- (101) surface of α-cristobalite SiO2 with 4.9 Q³ silanols/nm², band of the O-H stretch of OH bonded to Si (one mode per cell) at the reacting site after the step O-H* + HfCp2Cl2 → O-Hf(C5H5)2Cl* + HCl, slab model with a cell area of 1.6 nm²: r2SCAN+rVV10 (remark: such values missed their lab check in r2SCAN+rVV10; the product may have lower forms) ν̃_harm 3811 1/cm, Morse estimate of the anharmonic vibrational wave number 3626 1/cm, harmonic wavenumber with deuterium substituted for hydrogen 2775 1/cm